Simulation summary

[r2SCAN+rVV10] Mn₃NNi [P4/nmm]: formation energy = -0.42 eV per atom
[r2SCAN+rVV10] SrCl2·2H2O [C2/c]: formation energy = -1.72 eV per atom; vs expt.: formation enthalpy = -1438 kJ/mol for SrCl2(H2O)2 (298 K)